Ir2ZnGa in P4/mmm, neutral Ga vacancy, 32-atom cell, from the pure elements by DFT-PBEsol (remark: doubtful) => E_form 3.23 eV
NbCr in Pm-3m, No. 221, (110)-oriented surface, 6.5 Å slab by rVV10 => work function φ 4.76 eV
Zr2ZnGa3 in R-3m, No. 166, neutral Zn-on-Ga antisite (Zn(Ga)), vs. pure elements, 24 atoms/cell by DFT-HSE06 (remark: doubtful: it includes the strain energy of another functional's geometry) => E_form 0.28 eV
Ga4SnSb2Te in I-42m, No. 121, Te-site Se (Se(Te)), 1 of 4 replaced by MACE-MPA-0 (machine-learned potential) => substitutional energy -0.17 eV
Au7AgIn2Sn2 in C2/m, No. 12, Sn-site Sb (Sb(Sn)), 1 of 4 replaced by DFT-r2SCAN (remark: doubtful) => substitutional energy 0.05 eV
Mg3Sn5O8 in Pm, No. 6, neutral vacancy on the Sn sublattice (V(Sn)) (site 5 of 5), vs. pure elements, 32 atoms/cell by HSE06+D3(BJ) (remark: doubtful: it includes the strain energy of another functional's geometry) => E_form 2.10 eV
ZnCdSn2As4 in P1, No. 1 by DFT-r2SCAN => E_f -0.23 eV/atom
Y6ScAlN8 in P2/m, No. 10, neutral vacancy on the Y sublattice (V(Y)) (site 1 of 4), supercell size: 32 atoms by DFT-PBEsol (remark: doubtful) => net magnetic moment of the simulation cell (spin only) 0.283 Bohr magnetons, largest on-site spin moment 0.083 Bohr magnetons